Calculated properties

polar orthorhombic ZrO2 whose cation sites are 6.25% Al and 3.12% Si, with 1.56% of the O sites vacant to compensate, at zero stress, single quasirandom Zr29Al2SiO63 supercell without domain walls, tensor axes: 1 long axis, 3 along P (P = 0 in fluorite) by r2SCAN+rVV10 (remark: the polar phase is strongly distorted) → clamped-ion term e33^(0) 0.47 C m⁻², ionic contribution to the piezoelectric coefficient e33 -1.88 C m⁻², C33 (clamped-ion) 447 GPa
wurtzite ZnO, (0001) film at -3% biaxial strain, single domain by r2SCAN+rVV10 → clamped-ion term e33^(0) -0.74 C m⁻², ionic contribution to the piezoelectric coefficient e33 1.74 C m⁻², C33 (clamped-ion) 369 GPa
(Mg, Si)-codoped w-AlN with Mg on 16.7% and Si on 16.7% of cation sites, (0001) film, biaxial strain ε = 0%, one Al32Mg8Si8N48 quasirandom cell, no domain walls by r2SCAN+rVV10 → clamped-ion term e33^(0) -0.42 C m⁻², ionic contribution to the piezoelectric coefficient e33 1.86 C m⁻², C33 (clamped-ion) 466 GPa
wurtzite GaN doped with 16.7% Lu on the cation sites, (0001) film, biaxial strain ε = +1%, one Ga40Lu8N48 quasirandom cell, no domain walls by r2SCAN+rVV10 → clamped-ion term e33^(0) -0.80 C m⁻², ionic contribution to the piezoelectric coefficient e33 2.29 C m⁻², C33 (clamped-ion) 389 GPa
vacancy-compensated Mg-doped Pca2₁ Hf0.5Zr0.5O2, Mg on 3.12% of cation sites and vacancies on 1.56% of O sites, Zr16Hf15MgO63 SQS (one configuration), (001) film, in-plane strain -2% biaxial, single domain, long axis labelled 1, polarization axis labelled 3 with its sense taken from the fluorite parent by r2SCAN+rVV10 (remark: functionals disagree widely) → clamped-ion term e33^(0) 0.64 C m⁻², ionic contribution to the piezoelectric coefficient e33 -1.29 C m⁻²
wurtzite GaN with Y on 50% of the cation sites, stress-free, one quasi-random Ga24Y24N48 cell, single domain by r2SCAN+rVV10 → clamped-ion term e33^(0) -0.61 C m⁻², ionic contribution to the piezoelectric coefficient e33 3.17 C m⁻², C33 (clamped-ion) 296 GPa
wurtzite Al0.67Sc0.33N with B on 12.5% of the cation sites, stress-free, one quasi-random Al26Sc16B6N48 cell, single domain by r2SCAN+rVV10 → clamped-ion term e33^(0) -0.41 C m⁻², ionic contribution to the piezoelectric coefficient e33 2.79 C m⁻², C33 (clamped-ion) 371 GPa
Ti/C co-substituted wurtzite AlN (8.33% of cation sites Ti, 8.33% of anion sites C), fully relaxed, single Al44Ti4C4N44 SQS, single domain by r2SCAN+rVV10 → clamped-ion term e33^(0) -0.52 C m⁻², ionic contribution to the piezoelectric coefficient e33 2.29 C m⁻², C33 (clamped-ion) 443 GPa
wurtzite GaN doped with 16.7% Sc on the cation sites, (0001) film, biaxial strain ε = -1%, one Ga40Sc8N48 quasirandom cell, no domain walls by r2SCAN+rVV10 → clamped-ion term e33^(0) -0.94 C m⁻², ionic contribution to the piezoelectric coefficient e33 1.92 C m⁻², C33 (clamped-ion) 423 GPa
wurtzite Al0.67Sc0.33N with Gd on 2.08% of the cation sites, stress-free, one quasi-random Al31Sc16GdN48 cell, single domain by r2SCAN+rVV10 → clamped-ion term e33^(0) -0.51 C m⁻², ionic contribution to the piezoelectric coefficient e33 3.04 C m⁻², C33 (clamped-ion) 359 GPa
vacancy-compensated La-doped Pca2₁ HfO2, La on 6.25% of cation sites and vacancies on 1.56% of O sites, Hf30La2O63 SQS (one configuration), (001) film, in-plane strain -1% biaxial, single domain, long axis labelled 1, polarization axis labelled 3 with its sense taken from the fluorite parent by r2SCAN+rVV10 → clamped-ion term e33^(0) 0.60 C m⁻², ionic contribution to the piezoelectric coefficient e33 -1.78 C m⁻², C33 (clamped-ion) 445 GPa
wurtzite GaN doped with 8.33% Y on the cation sites, fully relaxed, single Ga44Y4N48 SQS, single domain by r2SCAN+rVV10 → clamped-ion term e33^(0) -0.87 C m⁻², ionic contribution to the piezoelectric coefficient e33 1.99 C m⁻², C33 (clamped-ion) 424 GPa
(Li, Nb)-codoped w-GaN with Li on 8.33% and Nb on 8.33% of cation sites, fully relaxed, single Ga40Li4Nb4N48 SQS, single domain by r2SCAN+rVV10 → clamped-ion term e33^(0) -0.82 C m⁻², ionic contribution to the piezoelectric coefficient e33 1.68 C m⁻², C33 (clamped-ion) 417 GPa
wurtzite GaN with Mg on 25% of the cation sites and Mo on 8.33% of the cation sites, stress-free, one quasi-random Ga32Mg12Mo4N48 cell, single domain by r2SCAN+rVV10 (remark: the gap is narrow, which makes responses unsure) → clamped-ion term e33^(0) -0.79 C m⁻², ionic contribution to the piezoelectric coefficient e33 1.85 C m⁻², C33 (clamped-ion) 395 GPa
ZrO2:(Ca,Mo) in the polar Pca2₁ phase, on 3.12% and 3.12% of cation sites respectively, at zero stress, single quasirandom Zr30CaMoO64 supercell without domain walls, tensor axes: 1 long axis, 3 along P (P = 0 in fluorite) by r2SCAN+rVV10 → clamped-ion term e33^(0) 0.65 C m⁻², ionic contribution to the piezoelectric coefficient e33 -2.52 C m⁻², C33 (clamped-ion) 420 GPa
wurtzite Al0.83Sc0.17N doped with 12.5% Y on the cation sites, fully relaxed, single Al34Sc8Y6N48 SQS, single domain by r2SCAN+rVV10 → clamped-ion term e33^(0) -0.50 C m⁻², ionic contribution to the piezoelectric coefficient e33 2.77 C m⁻², C33 (clamped-ion) 371 GPa